First-principles data

| Compound | Space group | Case | Method | Remark | Result |
|---|---|---|---|---|---|
| LiNbO3-type ZnGeO3 | R3c, rhombohedral | point defect P_O, 1 out of 24 | LDA | doubtful | calculated maximum gap around the Fermi energy 0.390 eV |
| Au6AgIn2 | - | thin (100)-oriented layer, thickness ≈ 9 Å | BEEF-vdW | - | work function 4.64 eV |
| Mg3MnO4 | I4/mmm, tetragonal | - | BEEF-vdW | not the ground state | calculated E_gap 0.23 eV |
| Sc3Rh2 | - | thin (0001)-oriented layer, thickness ~11 Å, Hf replacing the outermost Sc atoms | PBEsol | - | average nearest-neighbor distance ⟨dNN⟩ 2.660 angstrom; z_max − z_min of the atomic positions 9.030 angstrom; first-neighbor distance from a substitutional site to the film's host atoms 2.562 angstrom |
| Cr5S8 | C2/m, monoclinic | point defect V_Cr^0 (site 3 of 3), Cr-rich environment, 26 atoms per supercell | vdW-DF-C09 | not the ground state; doubtful: it includes the strain energy of another functional's geometry | E_form 2.37 eV |
| CePdAl3 | I4mm | (100) surface, 6.4 Å film | PET-OMat-S (machine-learned potential) | - | specific surface energy 1.17 J m-2 |
| Zr3GaN | Cmcm | (110) surface, 12.9 Å film | LDA | - | electronic DOS in a window of about ±0.2 eV centered on the Fermi energy 0.788 states/eV per atom |
| BaUSi2O8 | Cmcm, orthorhombic | point defect In_Si, 1 out of 4 | r2SCAN | - | total spin magnetic moment of the cell 1 μB; maximum spin magnetic moment on a single atom 0.176 μB |